Within DFT-r2SCAN, MnIrPt6 in I4/mmm ((001) in-plane biaxial strain of -1.2%) is found to have a mean atomic volume of 15 A^3/atom. Within SevenNet-l3i5 (machine-learned potential), Rh7Au2 in P-31m is found to have a mean atomic volume of 15 A^3/atom. Ba3RuO6 in C2/m was studied in GAM (remark: doubtful: it includes the strain energy of another functional's geometry), where its formation energy from the elements equals -1.7 eV per atom. NiAuAgIn in I-4m2 (at 6 gigapascals) was studied in SCAN, where its mean atomic volume equals 15 A^3/atom. Within PET-OMat-S (machine-learned potential), Ca2Rh in I4/mmm is found to have a ΘD (elastic) of 217.5 K. Within r2SCAN+rVV10, HfZrSiO6 in I4mm is found to have an average electron effective mass of 0.30 m_e. Within DFT-PBEsol, Ta2Cd in I4/mmm is found to have a mean atomic volume of 18 A^3/atom. TaTiNbMo3 in P21/m was studied in DFT-r2SCAN, where its electronic density of states near the Fermi level (within about 0.4 eV) equals 0.920 states/eV per atom and its energy relative to the P2/m ordering equals -6.118 meV per atom. Fe3Se3S in R-3m was studied in DFT-PBEsol (remark: doubtful), where its electronic density of states near the Fermi level (within about 0.4 eV) equals 1.039 states/eV per atom, its spin polarisation in the vicinity of the Fermi level equals -2.01 %, its shear modulus (VRH average) equals 23.11 GPa, its E_VRH equals 63.37 GPa, its single-crystal elastic constant C11 equals 119.1 GPa and its single-crystal elastic constant C12 equals 44.25 GPa. Within DFT-r2SCAN, Ta2PdNiSi4 in Pm is found to have a formation energy from the elements of -0.3 eV per atom. AuLi2 in I41/amd was studied in DFT-HSE06, where its calculated electronic band gap equals 0.0 eV. Within PET-OMat-S (machine-learned potential), Co3RuAl2 in Cm is found to have a shear modulus (VRH average) of 64.71 GPa, an E_VRH of 171.7 GPa, a VRH Poisson's ratio of 0.326, a speed of sound (longitudinal, polycrystalline) of 5.768 km/s, a transverse elastic wave velocity in the polycrystal of 2.928 km/s and a ΘD (elastic) of 424.8 K. Within r2SCAN+SOC, NbPtSSe3 in P3m1 is found to have an electronic density of states near the Fermi level (within about 0.2 eV) of 0.424 states/eV per atom. Within r2SCAN+D3(BJ), NbSn2S6 in C2/m (uniaxially strained by -1.5% along [001]) is found to have a unit cell dimension a of 13.34 Å, a lattice constant b of 3.558 Å, a c-axis lattice parameter of 8.576 Å, a calculated density of 4.372 g/cm^3, an average distance from each atom to its closest neighbor of 2.505 Å and a minimum first-shell coordination distance d_min of Nb of 2.469 Å. Within MS-PBEl, PdAuSn in R3m is found to have a calculated electronic band gap of 0.0 eV. Cd2Au2AsSb in P3m1 was studied in MACE-MPA-0 (machine-learned potential), where its formation energy from the elements equals 0.0 eV per atom.